Calculated properties

the gas-phase protolysis InCp + CH3SH → In(CH3S) + CpH
functional: CCSD(T)//ωB97X-D3(BJ)
remark: the same calculation in ωB97M-V missed its lab check on activation energies; its basis overbinds saddles with such heavy atoms, so the barrier is probably too low
activation enthalpy at 298 K (from separated reactants, singlet path): 68.9 kJ/mol

wurtzite cadmium sulfide, Au atom occupying a Cd lattice site
functional: DD-RSH-CAM
distance from the Au atom to its nearest neighbour, S (charge +2): 2.31 Å
displacement of the Au atom from the lattice site (charge +2): 1.15 Å
distance from the Au atom to its nearest neighbour, S (charge 0): 2.37 Å
displacement of the Au atom from the lattice site (charge 0): 0.47 Å
distance from the Au atom to its nearest neighbour, S (charge -1): 2.34 Å
displacement of the Au atom from the lattice site (charge -1): 1.01 Å